Calculated properties

r²SCAN-D4//ωB97X-D3(BJ) predicts that the protonolysis reaction Al(CH<sub>3</sub>)<sub>2</sub>Cl(g) + CH<sub>3</sub>CH<sub>2</sub>OH(g) → Al(CH<sub>3</sub>CH<sub>2</sub>O)(CH<sub>3</sub>)<sub>2</sub>(g) + HCl(g) has a ΔH<sub>rxn</sub> at 298 K of 28.1 kJ/mol.
LAK on r²SCAN geometries predicts that a Ga atom (bonded to 4 O; 3.04 Å from the defect) at an O vacancy (charge +2; the missing O was bonded to 1 Ga and 2 Zn; nearest metals Zn at 2.4 Å, Zn at 2.5 Å, Ga at 3.0 Å, Zn at 3.1 Å and Ga at 3.3 Å) in amorphous multicomponent oxide with In, Ga and Zn cations in a mole ratio of 1:1:2 (remark: such values missed their lab check; a learned potential made the glass; the sign means little, as η is near 1) has a ⁷¹Ga QCC (C_Q) of 18.0 MHz.
PBE0-D3(BJ)//ωB97X-D3(BJ) gives the gas-phase dissociative ionization e⁻ + Ru(CO)4(py) → Ru(CO)3(py)⁺ + CO + 2 e⁻ (py: pyridine) (remark: not checked against measurements) a thermochemical threshold at 0 K of 7.68 eV.
LAK on r²SCAN geometries gives Zn<sub>2</sub>SnO<sub>4</sub> (P<sub>4122</sub>) doped with 1.5×10^21 cm^-3 Si on Zn sites (6.25% substitution) (periodic neutral impurity centers of point group 2, first coordination shell of 4 O, pristine r2SCAN lattice vectors, non-SOC calculation) (remark: not checked against measurements; another form is close in energy, and other methods may prefer it) a Fermi level referenced to the CBM in the charged, jellium-compensated undoped cell with as many conduction electrons of 1.916 eV.